Computed values

Calculations on dissolved Nb in ZrSi2 (space group Cmcm) (rich limits set by the pure elements or spontaneous vacancies, ignoring other compounds) with RPBE on r2SCAN geometries (remark: the same calculation in r2SCAN missed its lab check) yield an equilibrium Ea for Zr-vacancy-assisted diffusion from the ground-state site, Zr-rich of 8.02 eV and a Q (V_Zr mechanism, equilibrium, Si-rich, from the most stable site) of 6.19 eV.

Calculations on Mg solute in ZrN (space group Fm3̄m) (Δμi ≤ 0 and vacancy E_f ≥ 0 as the only bounds on the rich limits, no limits from other compounds) with RPBE on r2SCAN geometries (remark: the same calculation in r2SCAN missed its lab check) yield an equilibrium Ea for Zr-vacancy-assisted diffusion from the ground-state site, Zr-rich of 5.78 eV and a Q (V_Zr mechanism, equilibrium, N-rich, from the most stable site) of 3.81 eV.